Compound, Space group, Functional, Result
orthorhombic VNiB, Pnma, DFT-PBE, G 164.4 GPa; Young's modulus 407 GPa
Na2CrO3, Fddd, DFT-HSE06, calculated band gap E_g 2.58 eV